Calculated properties

r2SCAN meta-GGA predicts that vacant O site near the boundary between non-crystalline ZrO2 and non-crystalline Al2O3 (3.1 Å into the amorphous ZrO2 from interface 2, at a site bonded to 2 Zr) (remark: one site in one model; shallow levels aren't counted; a lower structure may be missing) has a stable charge with the Fermi level at the VBM of amorphous ZrO2 of 2 e and a stable charge with the Fermi level at the CBM of amorphous ZrO2 of 0.00 e.